Calculated properties

Calculations on the initial uptake of HfCl4 after the inhibitor (dimethylamino)trimethylsilane (100 Pa; a full layer wherever it stays) on dimerized Si(100) (2×1) with one Si-H bond on every dimer atom vs. a-SiO2 with [OH] = 4.1 nm⁻² (10 Pa precursor partial pressure) with transition-state theory on r²SCAN+rVV10 (no better than guessing on published processes) (remark: this method missed its lab check on sticking probabilities; first steps on ideal surfaces, not a film's selectivity; one patch of a glass that a learned potential made; the limits are for a further step that takes 1 s or no time; the slab has a lower form; this approach missed its lab check on selectivity; uptake on SiO2 may be too high) yield a lower limit on log10 of the uptake rate on H-terminated Si normalized to that on SiO2 at 150 °C of -6.4, a lower limit on log10 of the uptake rate on H-terminated Si normalized to that on SiO2 at 250 °C of -5.1, an upper bound on log10 of the ratio of the uptake rate on H-terminated Si to that on SiO2 at 150 °C of 0.0 and an upper bound on log10 of the ratio of the uptake rate on H-terminated Si to that on SiO2 at 250 °C of 0.1.